Simulation summary

According to r²SCAN+rVV10, a full inhibitor layer of p-toluidine (bound by toluidine + OH* → C7H8N* + H2O) on amorphous SiO2 with 4.1 OH per nm² (1.45 nm² cell, 3.4 molecules per nm²) (remark: one patch of a glass that a learned potential made; the full layer is unfavourable at 200 °C and 100 Pa; the slab has a lower form; this layer may not form) has a mean N-Si bond length to the surface of 1.70 angstrom, a mean fragment charge (Bader) for the largest adsorbed piece of a molecule of -0.78 e and a change in the cell's dipole moment from the uninhibited surface (positive if its positive end points outward) of 0.56 e Å.